Simulation summary

Q: What does DFT (LDA) give for tetragonal Hf₂SiGeO₈ (I4̄m2) (remark: doubtful: it includes the strain energy of another functional's geometry)?
A: The ΔH_mix relative to HfSiO₄ (I41/amd) and HfGeO₄ (I41/amd) is 7.138 meV per atom.